First-principles data

formula & case & functional & remark & initial-state ΔBE(Si 2p) due to the defect (single atom, higher ΔBE of 2 site types 3.0 Å from defect center) [eV] & initial-state O 1s binding energy shift due to the defect, for a single atom 3.4 Å from the defect centre [eV] & initial-state Si 2p binding energy shift due to the defect, for a single atom 3.5 Å from the defect centre [eV] & initial-state O 1s binding energy shift due to the defect, for a single atom 3.6 Å from the defect centre [eV] & initial-state O 1s binding energy shift due to the defect, for a single atom 3.9 Å from the defect centre [eV] & initial-state Si 2p binding energy shift due to the defect, for a single atom 4.2 Å from the defect centre [eV] \\
\hline
SiO$_{2}$/Si(001) stack (structure 2) & regular Si-Si bond with added H and Cl (charge 0; 1.0 Å into the Si from the interface; nearest its centre are Si at 1.2 Å, O at 1.4 Å and O at 1.5 Å) in a stack & PBEsol on HSE06 geometries & atoms' shifts narrowly missed their lab check; one small model of the interface & 0.17 & 0.10 & 0.03 & 0.07 & -0.20 & -0.10 \\